Computed values

We ran optB86b-vdW on AgTe5 [Cmcm] and found that its magnetization M is 0.00 μB/atom.
When Li4WO5 [I4] is calculated with r²SCAN, the mass per unit volume is 5.49 g cm⁻³, the energy above the convex hull of competing phases is 31 meV atom⁻¹ and the E_coh is 5.20 eV per atom.